DFT results

BaCu8P4 [I4/m, no. 87], N interstitial (N_i) by DFT-r2SCAN -> binding energy (BE) of one additional N atom -1.28 eV, change in cell volume induced by one extra nitrogen atom 10.6 Å³, total magnetic moment of the cell with one extra N atom relative to the pristine cell 0.00 μB
Pd2AuBi [Fm-3m, no. 225] by r2SCAN+rVV10 -> mean atomic volume 17.9 Å^3/atom
Bi3Al5O12 [Ia-3d, no. 230] by DFT-r2SCAN -> shear modulus 88 GPa, modulus of elasticity 225 GPa
Bi24NbSb7Se48 [P1, no. 1] by r2SCAN+rVV10 -> K_0 30 GPa
Ba24GeSi7O40 [I-4m2, no. 119], (112) slab by DFT-r2SCAN -> surface energy 1.92 J/m^2
Hf7OsO16 [Fm-3m, no. 225] by r2SCAN0 -> mean atomic volume 10.5 Å^3/atom
Rh3Sn7 [Im-3m, no. 229], (111) slab, slab: large by the study of adsorption in BEEF-vdW (on RPBE's structures) -> σ_BEEF-vdW(ΔE_ads(H)) 0.12 eV, BEEF-vdW ensemble spread in ΔE_ads(CO) 0.11 eV, standard deviation of E_ads(H) − E_ads(CO) over the BEEF-vdW ensemble 0.09 eV
La6BiSe3 [P2_1/m, no. 11] by DFT-r2SCAN -> D_calc 6.33 g cm⁻³, formation energy with respect to competing phases 106 meV/atom, cohesive energy per atom 4.87 eV/atom, density of states at the Fermi level 0.55 per eV per atom